Calculated properties

[PET-MAD-S 1.6 (machine-learned potential)] LiYCu4 (#216): G_VRH = 33.15 GPa, Hill-averaged Young's modulus = 88.63 GPa, elastic stiffness constant C11 = 123.4 GPa, elastic stiffness constant C12 = 74.05 GPa, elastic stiffness constant C44 = 40.37 GPa, νH = 0.337